Relaxed structures from a DFT study of an ordered monolayer of the thiol C12H23F3S (R-SH → RS* + H*, R = 12,12,12-trifluorododecyl, H* on a surface anion) on bare α-Al2O3(0001)

They can include metastable forms, forms that only their symmetry keeps from distorting, and reference structures, such as a clean host or a free molecule. Many lattices were held, and may come from another functional. Learned potentials proposed many of the starting structures, and made any amorphous part.

A slab (32 Al, 36 C, 9 F, 69 H, 48 O and 3 S atoms), relaxed in rev-vdW-DF2 with the first 20 atoms held:
197
Lattice="8.9827 -3.1117 0 -1.7965 9.3351 0 0 0 42" pbc="T T F"
Al 4.492 -1.556 1
Al 0.001 0 1
Al 3.594 3.112 1
Al -0.897 4.668 1
O 7.409 -2.522 1.137
O 2.917 -0.966 1.137
O 5.79 -0.487 1.137
O 8.362 -0.103 1.137
O 1.299 1.069 1.137
O 3.871 1.453 1.137
O 6.511 2.146 1.137
O 2.019 3.702 1.137
O 4.892 4.181 1.137
O 7.464 4.565 1.137
O 0.401 5.737 1.137
O 2.972 6.121 1.137
Al 5.39 1.038 2.002
Al 0.899 2.593 2.002
Al 4.492 5.705 2.002
Al 0.001 7.261 2.002
Al 7.184 -1.037 2.295
Al 2.703 0.526 2.305
Al 6.278 3.629 2.299
Al 1.802 5.18 2.305
O 4.252 0.035 3.324
O 6.771 0.546 3.291
O -0.215 1.65 3.284
O 2.292 2.121 3.299
O 5.106 2.482 3.291
O 0.61 4.08 3.323
O 3.385 4.733 3.289
O 5.929 5.214 3.314
O -1.107 6.28 3.309
O 1.4 6.79 3.316
O 4.222 7.145 3.29
O -0.3 8.707 3.304
Al -0.005 0.069 4.17
Al 8.042 1.523 4.194
Al 3.595 3.116 4.209
Al 2.743 7.747 4.225
Al -0.003 7.255 4.501
Al 5.385 1.026 4.662
Al 0.922 2.611 4.676
Al 4.484 5.695 4.651
O 5.582 -0.619 5.506
O 8.357 0.124 5.478
O 1.123 0.926 5.492
O 3.861 1.669 5.475
O 6.722 2.046 5.493
O 2.217 3.617 5.519
O 4.716 4.067 5.481
O 2.967 6.332 5.509
O 5.82 6.684 5.472
O 1.165 8.219 5.638
O 0.211 5.752 5.675
O -1.384 7.792 5.683
Al 2.752 0.603 6.51
Al 6.201 3.593 6.489
Al 7.171 -1.042 6.565
Al 1.862 5.146 6.647
Al 8.918 -3.073 6.786
Al 8.099 1.431 6.825
Al 4.55 -1.564 6.898
Al 3.595 3.096 6.852
Al 0.082 7.23 7.017
O 8.607 -1.554 7.616
O 5.146 2.63 7.629
O 6.062 -2.037 7.692
O 1.505 -0.465 7.732
O 4.103 -0.001 7.67
O 6.9 0.447 7.655
O 2.429 1.997 7.666
O 7.739 3.077 7.722
O 0.633 4.177 7.711
O 3.257 4.625 7.727
O 6.076 5.082 7.655
O 1.575 6.671 7.706
Al 4.542 5.671 8.226
Al 5.377 1.024 8.332
Al 0.89 2.547 8.327
H 7.434 3.137 8.649
H 1.607 -0.158 8.666
H 7.919 1.352 9.846
H 5.204 -1.688 10.382
S 0.64 1.666 10.409
H 7.205 3.771 10.462
H 5.855 6.523 10.543
S 5.584 1.21 10.568
S 4.781 5.652 10.565
H 3.023 1.876 10.713
C 7.375 1.609 10.767
C 3.515 6.855 11.14
C 7.626 3.055 11.202
H -0.26 6.344 11.221
H 2.58 6.273 11.191
H 1.947 4.12 11.33
C 2.162 1.979 11.388
H 7.766 0.926 11.54
H 2.227 1.167 12.132
C 2.202 3.341 12.076
H 6.647 -1.315 12.341
H 4.298 -0.304 12.292
H 7.071 5.531 12.332
H 3.251 3.532 12.382
C 5.722 -1.905 12.487
H 5.923 3.244 12.502
C 7.02 3.375 12.569
H 0.251 3.264 13.03
C 4.639 -1.002 13.075
C 7.333 4.775 13.095
H 1.037 5.626 13.165
H 4.171 6.614 13.192
H 7.374 2.619 13.299
C 1.3 3.488 13.304
H -0.558 7.995 13.254
H 1.971 7.728 13.378
H 4.057 1.618 13.876
C 1.402 4.89 13.908
H 6.121 0.274 13.987
H 8.308 -2.102 14.15
H 1.592 2.733 14.059
H 2.474 5.129 14.066
H 5.501 4.927 14.227
C 5.155 -0.194 14.264
C 6.587 5.084 14.393
C 4.19 0.901 14.709
C 8.611 -2.836 14.922
H 3.192 0.461 14.904
H 0.512 7.253 15.027
H 5.373 -0.871 15.115
H 0.712 0.439 15.083
H -0.421 4.91 15.093
H 6.878 4.348 15.17
C 0.662 5.104 15.229
H 3.671 3.53 15.588
H 5.681 2.056 15.765
C 0.869 6.519 15.774
H 1.957 6.705 15.879
H 7.76 -0.4 15.998
C 4.669 1.643 15.952
H 1.014 4.366 15.974
H 4.974 6.623 16.053
C 7.855 -2.551 16.221
C 3.741 2.773 16.394
H 2.716 2.373 16.531
C 8.079 -1.138 16.759
H 4.783 0.921 16.786
H 1.929 -0.376 16.856
H 0.182 2.14 16.907
H 6.359 6.045 16.99
H -0.905 6.66 17.018
C 0.189 6.808 17.111
H 3.27 5.364 17.399
H 5.237 3.816 17.552
C 0.472 8.225 17.613
H 3.366 -0.968 17.693
C 4.207 3.434 17.688
H 6.261 -1.038 17.926
H 7.165 1.286 17.892
H 0.528 6.075 17.868
C 7.346 -0.866 18.073
C 3.307 4.568 18.169
H 2.271 4.194 18.281
H 4.275 2.667 18.482
C 7.567 0.55 18.61
H -0.332 3.855 18.693
H 7.672 -1.603 18.833
H 1.654 1.369 18.776
H -1.277 8.453 18.867
C -0.178 8.541 18.959
H 2.898 7.136 19.242
H 4.812 5.524 19.397
C 1.98 0.591 19.491
C 3.776 5.157 19.499
H 3.079 0.679 19.576
H 0.12 7.78 19.701
F 6.596 3.112 19.762
H 5.825 0.584 19.934
C 6.915 0.749 19.981
H 1.821 5.958 20.033
C 2.867 6.297 19.959
H 3.796 4.367 20.267
C 7.118 2.122 20.562
F 1.288 3.22 20.589
H 7.318 0.034 20.715
F -0.535 5.542 20.729
H 0.248 0.784 20.811
C 1.349 0.846 20.861
C 3.233 6.853 21.309
F 6.361 -2.135 21.39
C 1.693 2.198 21.425
F 4.318 -1.34 21.594
H 1.688 0.094 21.593
F 3.041 2.361 21.602
F 6.528 2.257 21.782
F 3 5.975 22.322
F 1.099 2.427 22.629

A slab (24 Al, 24 C, 6 F, 46 H, 36 O and 2 S atoms), relaxed in rev-vdW-DF2 with the first 15 atoms held:
138
Lattice="2.6948 7.7793 0 -5.3896 6.2234 0 0 0 42" pbc="T T F"
Al -0.897 4.668 1
Al -5.389 6.224 1
Al -1.796 9.335 1
O -0.621 3.009 1.137
O -2.472 5.258 1.137
O 0.401 5.737 1.137
O -4.091 7.293 1.137
O -1.519 7.677 1.137
O 1.121 8.369 1.137
O -3.37 9.925 1.137
O -0.498 10.404 1.137
O -2.417 12.344 1.137
Al 0.899 2.594 2.002
Al -3.592 4.149 2.002
Al 0.001 7.261 2.002
Al -1.793 2.07 2.3
Al 1.794 5.189 2.3
Al -2.694 6.747 2.3
O -0.227 1.626 3.303
O -2.188 3.686 3.296
O 0.62 4.045 3.285
O -3.883 5.597 3.305
O -1.131 6.281 3.324
O 1.412 6.785 3.317
O -3.1 8.328 3.279
O -0.284 8.732 3.327
O -2 10.949 3.3
Al 0.004 0.024 4.226
Al -0.862 4.652 4.193
Al -1.837 9.308 4.21
Al -3.588 4.151 4.511
Al 0.888 2.591 4.662
Al -0.013 7.281 4.667
O -0.651 3.251 5.495
O 0.222 5.636 5.479
O -4.276 7.19 5.494
O -1.527 7.939 5.499
O 1.33 8.235 5.546
O -3.176 9.827 5.455
O -0.647 10.44 5.618
O -2.363 12.518 5.585
O -2.401 5.095 5.652
Al -1.743 2.041 6.522
Al 1.769 5.106 6.469
Al -2.708 6.837 6.617
Al -0.825 4.755 6.821
Al 0.008 0.128 6.88
Al -1.804 9.347 6.886
Al -3.645 4.224 7.076
O 0.644 4.245 7.635
O -1.249 6.283 7.606
O -0.234 8.94 7.649
O -2.211 10.945 7.634
O -0.357 1.66 7.686
O -2.053 3.633 7.733
O -3.889 5.829 7.689
O -2.959 8.286 7.704
O 1.515 6.751 7.826
Al -4.454 8.891 8.42
Al -0.183 7.382 8.458
H 1.967 6.278 8.566
H -1.92 3.357 8.667
H -1.235 5.074 9.993
H -2.569 6.219 10.301
S 0.765 3.303 10.53
S -0.373 7.254 10.637
C -1.595 5.86 10.672
H -5.217 6.407 11.164
H -2.356 3.345 11.358
H -3.257 7.836 11.611
C -4.259 8.25 11.799
H -0.932 1.378 11.853
H -3.68 4.402 11.885
C 0.074 0.937 11.969
C -2.648 4.084 12.132
C -1.695 5.278 12.072
H -0.687 4.958 12.391
H -4.186 8.84 12.729
H -2.022 6.058 12.785
H 2.013 6.129 12.777
H -0.711 9.267 12.856
C -5.221 6.485 13.344
H 0.833 7.298 13.356
H -1.941 10.389 13.448
C -2.626 3.404 13.501
H -4.196 6.1 13.507
C 1.852 6.912 13.544
C -0.913 10.023 13.639
H -1.598 3.045 13.706
H 0.011 1.034 14.124
H -2.841 4.16 14.284
H 1.083 4.37 14.347
H -1.635 7.436 14.44
H -0.124 5.528 14.915
C 1.904 6.282 14.936
H -2.871 8.582 14.974
C -0.856 9.366 15.018
C 0.896 5.146 15.116
H -2.464 12.128 15.138
C -1.848 8.219 15.194
H 0.171 8.997 15.209
H 1.712 7.063 15.701
H -1.049 10.134 15.795
H 0.12 2.577 15.95
H -2.597 5.665 16.032
H -1.095 3.752 16.463
C 0.934 4.51 16.505
H -3.838 6.826 16.515
C -1.82 7.605 16.594
C -0.078 3.377 16.692
H -3.437 10.348 16.708
C -2.822 6.464 16.766
H -0.8 7.236 16.816
H 0.748 5.288 17.268
H -2.025 8.391 17.346
H 1.863 8.606 17.597
H -0.855 11.672 17.618
H 0.619 9.777 18.048
H -2.15 12.818 18.013
C -0.057 2.789 18.103
C -2.827 5.871 18.177
C -1.059 1.65 18.3
C -3.827 4.72 18.295
H -4.426 8.653 18.335
H -1.815 5.513 18.434
H -0.267 3.59 18.835
H -3.068 6.66 18.911
F 0.88 6.701 19.219
F -0.634 8.204 19.74
C 1.655 8.908 19.739
F -2.075 10.84 19.72
C -1.228 11.911 19.68
H -0.05 0.727 20.001
C 0.654 7.816 20.002
F -2.705 3.696 20.141
H -1.263 1.939 20.447
F -1.678 12.808 20.612
F 0.68 7.39 21.298
